DFT results

DFT (PBEsol) gives Mn8Co4Si3Ge [P-43m, #215] (remark: doubtful: the cells may be in different spin or electronic states, so their differences needn't come from the stated change) an enthalpy of mixing ΔH_mix from the F-43m end members Mn2CoGe and Mn2CoSi of 1.065 meV per atom.

PET-OMat-S (machine-learned potential) predicts that Mn4Co2SiGe [P-4m2, #115] has an enthalpy of mixing ΔH_mix from the F-43m end members Mn2CoGe and Mn2CoSi of 3.770 meV per atom.